DFT results

Calculations on protactinium nickel carbide (PaNiC2) in P4/nmm, no. 129 with r2SCAN meta-GGA yield a ferromagnetic stabilization energy relative to the lowest competing magnetic order of -7 meV per magnetic atom.
With r2SCAN+U, we obtain for manganese iron oxide (Mn2FeO3) in I-4m2, no. 119 a ferromagnetic stabilization energy relative to the lowest competing magnetic order of -172 meV per magnetic atom.